First-principles data

optB88-vdW run on Cd2Zn3S3Se2 in Cm, neutral S monovacancy (next to 4 Zn), relative to the pure elements, supercell of 30 atoms (remark: doubtful: it includes the strain energy of another functional's geometry) finished: defect formation enthalpy ΔHf = 3.64 eV
r2SCAN+D3(BJ) run on RbCuCl3 in C2/c, neutral Cu vacancy (site 1 of 2), 40-atom cell, from the pure elements finished: defect formation enthalpy ΔHf = 2.57 eV
r2SCAN+rVV10 run on Zr2Pt3NiSi4 (zirconium platinum nickel silicide) in P-4m2, neutral Ni monovacancy, relative to the pure elements, supercell of 40 atoms finished: defect formation enthalpy ΔHf = 1.60 eV
DFT (r2SCAN) run on intermetallic CoGa5 in I4/mcm, neutral Co monovacancy, 24-site supercell, μ_Co at the Co-rich limit finished: defect formation enthalpy ΔHf = 1.61 eV